Calculations on In substituting for Zn (4-fold site) in CaZn3Al [I4mm] (1 in 15) with SOGGA (remark: doubtful: it includes the strain energy of another functional's geometry) yield a substitution energy E_sub of -0.1 eV.